Formula & System & Theory & Remark & Harmonic O–H stretch wavenumber [cm-1] & d(O–H) [Å] & Bader atomic charge of H [e] \\
\hline
H at an interstitial site in amorphous In-Hf-Zn oxide (In:Hf:Zn = 3:1:2 at. ratio) & charge -1, H bonded to an O whose In neighbours lie at 2.14, 2.31, 2.46 Å, next O at 1.96 Å from the H & r2SCAN meta-GGA & a learned potential made the glass; this method's wavenumbers just missed their lab check & 3286 & 0.989 & 0.61 \\
H at an interstitial site in amorphous In-W-Zn oxide (In:W:Zn = 3:1:2 at. ratio) & q = -1, hydroxyl with O–W = 2.15 Å and O–In = 2.19 Å, next O at 2.1 Å from H & r2SCAN meta-GGA & a learned potential made the glass; this method's wavenumbers just missed their lab check & 3567 & 0.975 & 0.60 \\
interstitial H in non-crystalline In-Sb oxide of metal ratio In:Sb = 5:1 & q = +1, hydroxyl with O–Sb = 2.01 Å and O–In = 2.23 Å, next O at 1.79 Å from H & r2SCAN meta-GGA & a learned potential made the glass; this method's wavenumbers just missed their lab check & 3218 & 0.989 & 0.61 \\